r²SCAN run on melt-quenched amorphous InGaZnO4 (quench rate 3 K/ps), In atom (bonded to 5 O; 3.90 Å from the defect) at an O vacancy holding two H (charge 0; as two H on metals; the missing O was bonded to 1 In, 1 Ga and 2 Zn; nearest metals Ga at 1.9 Å, Zn at 2.2 Å, In at 2.4 Å, Zn at 2.5 Å and Ga at 3.5 Å) (remark: not checked against measurements; a learned potential made the glass; with the core hole its sign may differ) finished: initial-state In 1s binding-energy shift (relative to its element's mean in the defect-free film) = 0.28 eV, initial-state In 1s binding-energy shift (relative to the same atom without the defect) = -0.28 eV